transition-state theory on rev-vdW-DF2//r²SCAN+rVV10 run on amorphous SiO2 with an areal OH density of 4.1 groups/nm², reaction O-H* + O-Sb(OEt)2* → (O)2Sb(OEt)* + EtOH (later ligand exchange; following O-H* + Sb(OEt)3 → O-Sb(OEt)2* + EtOH; the grafted Sb is bonded to one O of the surface), 1.45 nm² cell (remark: r2SCAN+rVV10 missed its lab check on barriers; one patch of a glass that a learned potential made; the products lie above the transition state) finished: base-10 logarithm of the barrier-crossing rate constant in s⁻¹ at 100 °C = 5.3, base-10 logarithm of the barrier-crossing rate constant in s⁻¹ at 200 °C = 6.9, base-10 logarithm of the barrier-crossing rate constant in s⁻¹ at 300 °C = 7.9, base-10 logarithm of the barrier-crossing rate constant in s⁻¹ at 400 °C = 8.6
G0W0@ωB97X-D3(BJ)//ωB97X-D3(BJ) run on gaseous NS, name: nitrogen monosulfide (remark: not checked against measurements) finished: IE of occupied level 7, numbered from the top with degenerate levels merged = 19.0 eV, IE of occupied level 8, numbered from the top with degenerate levels merged = 20.0 eV, IE of occupied level 9, numbered from the top with degenerate levels merged = 28.5 eV, IE of occupied level 10, numbered from the top with degenerate levels merged = 29.1 eV